DFT results

| compound | space group | method | titanium 3d occupation number per atom | mean energy of the filled titanium 3d states measured from the Fermi level [eV] | tantalum 5d occupation number per atom | mean energy of the filled tantalum 5d states measured from the Fermi level [eV] | indium 5s occupation number per atom | mean energy of the filled indium 5s states measured from the Fermi level [eV] |
|---|---|---|---|---|---|---|---|---|
| TiTaIn2 | P4/mmm | r²SCAN | 2.9 | -1.28 | 4.1 | -2.27 | 1.0 | -6.68 |